Calculated properties

Formula, Symmetry, Functional, Bulk modulus [GPa]
KLi2VO4, "I-42m, #121", SevenNet-l3i5 (machine-learned potential), 51
Zn2CdHgS4, "P-42m, #111", GGA-PBEsol, 69
TePI, P3m1, rVV10, 30
TaMo7, "I4/mmm, #139", EAM (force field), 259
Lu2PdZnO6, "R-3, #148", GGA-PBEsol, 125
HfV2C2, "R-3m, #166", GGA-PBEsol, 225
Ba3SrMg2P4, "Cm, #8", GGA-PBEsol, 43
IrNiCuAl, F-43m, HSE06, 210